Computed values

Q: What does DFT-PBEsol give for LuGe2 (#63) (after r2SCAN structural relaxation, unit cell with c < a < b)?
A: The areal ballistic conductance for transport normal to the (111) plane is 0.634 ×10¹⁵ S/m².